MACE-MPA-0 (machine-learned potential) gives Ta₈Ru [I4/mmm] an elastic modulus C44 of 60.01 GPa, a Voigt-Reuss-Hill Poisson ratio ν_VRH of 0.373, a vL (polycrystal) of 4.467 km s⁻¹, a polycrystalline transverse sound velocity of 2.011 km s⁻¹ and a Debye temperature derived from elastic moduli of 259.1 K.
PET-OMat-S (machine-learned potential) gives Ta₄Ru₅Zn [P4/mmm] an elastic modulus C44 of 79.72 GPa, a Voigt-Reuss-Hill Poisson ratio ν_VRH of 0.369, a vL (polycrystal) of 4.698 km s⁻¹, a polycrystalline transverse sound velocity of 2.138 km s⁻¹ and a Debye temperature derived from elastic moduli of 287.4 K.
SevenNet-l3i5+D3(BJ) (machine-learned potential) predicts that Sc2Te3 [R-3c] has an elastic modulus C44 of 17.26 GPa, a Voigt-Reuss-Hill Poisson ratio ν_VRH of 0.359, a vL (polycrystal) of 3.593 km s⁻¹, a polycrystalline transverse sound velocity of 1.687 km s⁻¹ and a Debye temperature derived from elastic moduli of 183.5 K.
PET-OMat-S (machine-learned potential) gives ZrFeSb [P6₃mc] an elastic modulus C44 of 67.67 GPa, a Voigt-Reuss-Hill Poisson ratio ν_VRH of 0.288, a vL (polycrystal) of 5.015 km s⁻¹, a polycrystalline transverse sound velocity of 2.735 km s⁻¹ and a Debye temperature derived from elastic moduli of 342.7 K.
PET-OMat-S (machine-learned potential) predicts that ordered Hf₀.₂Zr₀.₈C [I4/mmm] has an elastic modulus C44 of 147.0 GPa, a Voigt-Reuss-Hill Poisson ratio ν_VRH of 0.212, a vL (polycrystal) of 7.481 km s⁻¹, a polycrystalline transverse sound velocity of 4.522 km s⁻¹ and a Debye temperature derived from elastic moduli of 633.7 K.
MEAM (force field) gives Cr₈Co [I4/mmm] an elastic modulus C44 of 107.0 GPa, a highest zone-center phonon frequency of the computed cell of 299.4 cm⁻¹, a Voigt-Reuss-Hill Poisson ratio ν_VRH of 0.266, a vL (polycrystal) of 6.610 km s⁻¹, a polycrystalline transverse sound velocity of 3.731 km s⁻¹ and a Debye temperature derived from elastic moduli of 543.5 K.
PET-MAD-S 1.6 (machine-learned potential) predicts that Ta₂NbWC₃ [R3m] has an elastic modulus C44 of 81.84 GPa, a Voigt-Reuss-Hill Poisson ratio ν_VRH of 0.317, a vL (polycrystal) of 5.549 km s⁻¹, a polycrystalline transverse sound velocity of 2.874 km s⁻¹ and a Debye temperature derived from elastic moduli of 418.1 K.
hybrid DFT (HSE06) predicts that La₃MnInS₇ [P6₃] (remark: not the ground state) has an elastic modulus C44 of 31.23 GPa, a maximum atom-resolved spin moment of 4.508 Bohr magnetons, a Voigt-Reuss-Hill Poisson ratio ν_VRH of 0.268, a vL (polycrystal) of 4.397 km s⁻¹, a polycrystalline transverse sound velocity of 2.475 km s⁻¹ and a Debye temperature derived from elastic moduli of 284.5 K.
PET-MAD-S 1.6 (machine-learned potential) predicts that CaIrGa₃ [I4mm] has an elastic modulus C44 of 24.69 GPa, a Voigt-Reuss-Hill Poisson ratio ν_VRH of 0.369, a vL (polycrystal) of 3.605 km s⁻¹, a polycrystalline transverse sound velocity of 1.645 km s⁻¹ and a Debye temperature derived from elastic moduli of 205.5 K.
SevenNet-l3i5 (machine-learned potential) predicts that Hf2Ta2NbC5 [I4/mmm] has an elastic modulus C44 of 135.6 GPa, a Voigt-Reuss-Hill Poisson ratio ν_VRH of 0.253, a vL (polycrystal) of 6.371 km s⁻¹, a polycrystalline transverse sound velocity of 3.664 km s⁻¹ and a Debye temperature derived from elastic moduli of 532.2 K.
DFT (PBEsol) predicts that LiIn₂BiSe₂ [I-4m2] has an elastic modulus C44 of 17.63 GPa, a Voigt-Reuss-Hill Poisson ratio ν_VRH of 0.322, a vL (polycrystal) of 2.961 km s⁻¹, a polycrystalline transverse sound velocity of 1.519 km s⁻¹ and a Debye temperature derived from elastic moduli of 164.1 K.
SevenNet-0 (machine-learned potential) gives Ba₂PdCuP₂ [P-6m2] an elastic modulus C44 of 16.66 GPa, a Voigt-Reuss-Hill Poisson ratio ν_VRH of 0.353, a vL (polycrystal) of 3.878 km s⁻¹, a polycrystalline transverse sound velocity of 1.847 km s⁻¹ and a Debye temperature derived from elastic moduli of 212.6 K.
SevenNet-0 (machine-learned potential) predicts that SrPd₂Ga₃ [P6/mmm] has an elastic modulus C44 of 23.07 GPa and a Voigt-Reuss-Hill Poisson ratio ν_VRH of 0.366.
PET-OMat-S (machine-learned potential) predicts that CoNi₂Cu [P4/mmm] has an elastic modulus C44 of 118.3 GPa, a Voigt-Reuss-Hill Poisson ratio ν_VRH of 0.300, a vL (polycrystal) of 5.687 km s⁻¹, a polycrystalline transverse sound velocity of 3.038 km s⁻¹ and a Debye temperature derived from elastic moduli of 454.1 K.
PET-OMat-S (machine-learned potential) gives Y₂SnN [P6₃/mmc] an elastic modulus C44 of 55.35 GPa, a Voigt-Reuss-Hill Poisson ratio ν_VRH of 0.234, a vL (polycrystal) of 5.220 km s⁻¹, a polycrystalline transverse sound velocity of 3.077 km s⁻¹ and a Debye temperature derived from elastic moduli of 368.7 K.
MACE-MPA-0 (machine-learned potential) predicts that MoSn₂O₆ [P4₂/mnm] has an elastic modulus C44 of 72.49 GPa, a Voigt-Reuss-Hill Poisson ratio ν_VRH of 0.325, a vL (polycrystal) of 6.678 km s⁻¹, a polycrystalline transverse sound velocity of 3.404 km s⁻¹ and a Debye temperature derived from elastic moduli of 489.4 K.
EAM (force field) predicts that Ta₅Fe [P4/mmm] has an elastic modulus C44 of 77.10 GPa, a Voigt-Reuss-Hill Poisson ratio ν_VRH of 0.345, a vL (polycrystal) of 3.977 km s⁻¹, a polycrystalline transverse sound velocity of 1.933 km s⁻¹ and a Debye temperature derived from elastic moduli of 253.2 K.
DFT (r2SCAN) predicts that ScCuSe₂ [P-3m1] has an elastic modulus C44 of 20.08 GPa, a Voigt-Reuss-Hill Poisson ratio ν_VRH of 0.345, a vL (polycrystal) of 4.527 km s⁻¹, a polycrystalline transverse sound velocity of 2.203 km s⁻¹ and a Debye temperature derived from elastic moduli of 274.6 K.
PET-OMat-S (machine-learned potential) gives Y3MoO6 [R-3] an elastic modulus C44 of 58.90 GPa and a Voigt-Reuss-Hill Poisson ratio ν_VRH of 0.320.
PET-OMat-S (machine-learned potential) gives Ta₃W₄Cr [P4/mmm] an elastic modulus C44 of 71.89 GPa, a Voigt-Reuss-Hill Poisson ratio ν_VRH of 0.355, a vL (polycrystal) of 4.576 km s⁻¹, a polycrystalline transverse sound velocity of 2.171 km s⁻¹ and a Debye temperature derived from elastic moduli of 286.7 K.
SevenNet-l3i5 (machine-learned potential) gives IrRh₄Al₅ [P4/mmm] an elastic modulus C44 of 84.72 GPa, a Voigt-Reuss-Hill Poisson ratio ν_VRH of 0.397, a vL (polycrystal) of 5.431 km s⁻¹, a polycrystalline transverse sound velocity of 2.249 km s⁻¹ and a Debye temperature derived from elastic moduli of 316.9 K.
PET-OMAD-S (machine-learned potential) predicts that Ti₂SnN [P6₃/mmc] has an elastic modulus C44 of 78.06 GPa, a Voigt-Reuss-Hill Poisson ratio ν_VRH of 0.305, a vL (polycrystal) of 5.748 km s⁻¹, a polycrystalline transverse sound velocity of 3.045 km s⁻¹ and a Debye temperature derived from elastic moduli of 420.5 K.
PET-OMat-S (machine-learned potential) gives FeIr₃Ga₂ [P4/mmm] an elastic modulus C44 of 90.73 GPa, a Voigt-Reuss-Hill Poisson ratio ν_VRH of 0.351, a vL (polycrystal) of 4.625 km s⁻¹, a polycrystalline transverse sound velocity of 2.218 km s⁻¹ and a Debye temperature derived from elastic moduli of 307.4 K.
PET-OMat-S (machine-learned potential) predicts that VW₈ [I4/mmm] has an elastic modulus C44 of 119.5 GPa, a Voigt-Reuss-Hill Poisson ratio ν_VRH of 0.303, a vL (polycrystal) of 5.060 km s⁻¹, a polycrystalline transverse sound velocity of 2.688 km s⁻¹ and a Debye temperature derived from elastic moduli of 355.9 K.